crystal  space group  case  method  remark  result
Nb4N3  I4/mmm  vacancy-mediated Pd diffusion, Nb-site substitutional–vacancy pair, vacancy also on the Nb site  PBEsol on r2SCAN geometries  not checked against measurements; activation energies built on it missed their lab check  in-plane migration barrier, (001) plane 3.42 eV; upper bound on the 3D migration barrier 3.90 eV; highest saddle-point energy for solute jumps, relative to the most stable solute–vacancy pair 1.62 eV
Ti2AlN  P6_3/mmc  vacancy-mediated Mg diffusion, Al-site substitutional–vacancy pair, vacancy also on the Al site  optB86b-vdW on r2SCAN geometries  not checked against measurements; activation energies built on it missed their lab check  in-plane migration barrier, (001) plane 0.76 eV; highest saddle-point energy for solute jumps, relative to the most stable solute–vacancy pair 0.71 eV